* gas-phase dissociation WEtF5⁺ → WEtF4⁺ + F: ωB97M-V//ωB97X-D3(BJ) (remark: not checked against measurements) dissociation energy at 0 K 2.77 eV
* c-AsB, interstitial Cr (Cr_i), electrically neutral, 1x10^20 defects/cc: r2SCAN + T-matrix and Boltzmann transport (remark: this method missed its lab check) lattice thermal conductivity at 200 K 170 W/(m K), lattice thermal conductivity at 400 K 93.9 W/(m K), lattice thermal conductivity at 600 K 72.2 W/(m K)